- Al₂NiY (space group #63): RPBE lattice parameter along the a axis 4.088 angstrom, lattice parameter b 10.367 angstrom, c-axis lattice parameter 6.936 angstrom